Calculated properties

| Crystal | Case | Method | Remark | Result |
|---|---|---|---|---|
| WS2 | primary knock-on sulfur atom, polytype 2H, knock-on atom with 3 bonds to W, 150-atom box at 0 K, r2SCAN+rVV10 cell parameters, knock-on direction roughly 3° from [10-10] and 65° away from heading toward a bonded neighbor, W atom 3.7 Å ahead lying 1.4 Å off the launch axis, initial kinetic energy 24.8 eV, one simulation | r2SCAN molecular dynamics | may be off, as a trajectory didn't conserve energy well | distance between the recoiling atom and its original site 39.51 fs into the recoil 3.34 Å; distance between the recoiling atom and its original site 59.72 fs into the recoil 4.32 Å; distance between the recoiling atom and its original site 88.88 fs into the recoil 5.33 Å; distance between the recoiling atom and its original site 132.43 fs into the recoil 5.81 Å; distance between the recoiling atom and its original site 197.79 fs into the recoil 6.14 Å; distance between the recoiling atom and its original site 295.59 fs into the recoil 5.50 Å |
| Si2N2O | primary knock-on silicon atom, sinoite-type, a > b > c, 3 N + 1 O coordinated site, 200 atoms, T = 0 K, PKA direction [-1 -0.34 0.94], 36° off the closest bond, passing 0.9 Å from the N atom 3.8 Å ahead, one run with a 32.6 eV recoil | r2SCAN molecular dynamics | - | distance between the recoiling atom and its original site 3.76 fs into the recoil 0.54 Å; distance between the recoiling atom and its original site 5.31 fs into the recoil 0.73 Å; distance between the recoiling atom and its original site 7.89 fs into the recoil 1.01 Å; distance between the recoiling atom and its original site 10.9 fs into the recoil 1.30 Å; distance between the recoiling atom and its original site 16.58 fs into the recoil 1.80 Å; distance between the recoiling atom and its original site 24.26 fs into the recoil 2.42 Å |